DFT results

AlWO₄ (C2/m, no. 12), substitutional Pb impurity at the Al site, site fraction 1/6 | DFT-HSE06 | ΔE_sub: 7.91 eV